| crystal | space group | theory | result | experiment |
|---|---|---|---|---|
| Zn$_8$(ClO$_4$)(NO$_3$)$_{15}$ | R3 | HSE06 | theoretical band gap 5.29 eV | - |
| HgPt$_2$I$_6$ | Pc | r2SCAN+rVV10 | density 6.89 g/cm³; cohesive energy 2.59 eV/atom | - |
| RbPuO$_4$ | P4/mmm | r2SCAN | magnetic moment 0.00 μB/atom | - |
| CuAcO3 | #221 | r2SCAN linear response | magnon bandwidth by linear response 457 meV; Curie-Weiss temperature by linear response -732 K; magnon speed by linear response 167.8 km/s; mean-field Néel temperature by linear response 739 K | - |
| BaLu$_2$O$_4$ | Cmcm | DD-r2SCANH with spin-orbit coupling | theoretical band gap 5.46 eV | - |
| MgBeS$_2$ | P3m1 | r2SCANh | formation energy -1.30 eV/atom | - |
| YScSi$_3$ | Pmmn | r2SCAN | magnetic moment 0.00 μB/atom | - |
| LiNiFeO$_4$ | P2/m | r2SCAN | magnetic moment 0.00 μB/atom | - |
| Fe(OH)Cl$_2$·H$_2$O | P1 | r2SCAN | largest atomic moment 3.74 μB; magnetisation 0.00 T; lead of parallel spins over the best other order -114 meV per magnetic atom | - |
| Co$_4$Ni | R$\bar{3}$m | r2SCAN | volume 11.0 Å³/atom | - |
| (CO2)(BrCl) | P21 | r2SCAN+rVV10 | density 2.53 g/cm³; energy above competing phases 48 meV/atom; cohesive energy 4.08 eV/atom | - |
| KBe$_2$F$_5$ | P31m | r2SCAN | formation energy -3.41 eV/atom | - |
| TlLuTe$_2$ | R$\bar{3}$m | PBE | formation energy -0.99 eV/atom | - |
| NbSb | P6$_3$/mmc | PBE | volume 21.3 Å³/atom | - |
| vanadyl arsenate (VO(AsO$_4$)) | Cc | r2SCAN+U | density 3.91 g/cm³; energy above competing phases -24 meV/atom | - |
| SrCrO4 | I41/a | r2SCAN | formation energy -2.54 eV/atom | SrCrO4 (monoclinic, P21/c): formation enthalpy = -1435 kJ/mol |